Simulation summary

formula; space group; method; result
BaCdC8; Pmmm; r2SCAN; net magnetization 0.00 Bohr magnetons per atom
K3Pd7B2; R-3m; r2SCAN; "net transport spin polarization along the majority-spin direction 0.0 %; lowest plasma frequency ω_p along any direction 2.66 eV; free-carrier plasma frequency along the direction where it is highest 3.45 eV; ρλ figure of merit 29.0 10⁻¹⁶ Ω m²; ρλ figure of merit along the optimum axis 26.4 10⁻¹⁶ Ω m²; ρλ along the worst axis 36.3 10⁻¹⁶ Ω m²"
Cu2SnS2; P-3m1; r2SCAN; conduction-band effective mass 0.16 m_e
CuC4N3; Ima2; r2SCAN; total (electronic + ionic) dielectric constant 4.3